ZrFe2Si2 (I4/mmm) / rev-vdW-DF2 / near-Fermi-level density of states (DOS, window half-width ≈ 0.2 eV): 0.739 states/eV per atom